First-principles data

hexagonal MoVS2Se2 [P-6m2], neutral antisite Mo on the Se sublattice (Mo_Se), 24-atom simulation cell
functional: r2SCAN+rVV10
remark: doubtful
largest shift of a host atom: 0.190 Å

rhombohedral CsGdS2 [R-3m], neutral Gd self-interstitial (Gd_i), 28-atom simulation cell
functional: PBEsol
largest shift of a host atom: 0.549 Å

tetragonal PtAu2 [I4/mmm], neutral Pt self-interstitial (Pt_i), 27-atom simulation cell
functional: r²SCAN
largest shift of a host atom: 1.112 Å

tetragonal MnPt4Pd3 [I4/mmm], neutral O interstitial (O_i), 32-atom simulation cell
functional: r²SCAN
largest shift of a host atom: 0.268 Å

HgZn5SeTe5 [Cm], neutral Se interstitial, 36-atom cell
functional: r²SCAN
largest shift of a host atom: 1.244 Å

Sn2SSe2Te [C2/m], neutral Se interstitial, 24-atom cell
functional: r²SCAN
largest shift of a host atom: 2.414 Å

rhombohedral NaAg2BiBr6 [R3], neutral H interstitial (H_i), 30-atom simulation cell
functional: r²SCAN
largest shift of a host atom: 1.909 Å

monoclinic Ga7AlP8 [Cm], neutral Li interstitial (Li_i), 32-atom simulation cell
functional: r²SCAN
largest shift of a host atom: 0.167 Å

hexagonal Sc2As [P-62m], neutral C interstitial (C_i), 27-atom simulation cell
functional: r²SCAN
largest shift of a host atom: 0.700 Å

hexagonal Ag6InSn [P-6m2], neutral Sn self-interstitial (Sn_i), 24-atom simulation cell
functional: r²SCAN
largest shift of a host atom: 2.159 Å

InCoTiS3 [P21/m], neutral S interstitial, 36-atom cell
functional: r²SCAN
largest shift of a host atom: 0.170 Å

orthorhombic K2Pd3Se4 [Fddd], neutral antisite Pd on the Se sublattice (Pd_Se), 36-atom simulation cell
functional: r²SCAN
largest shift of a host atom: 0.557 Å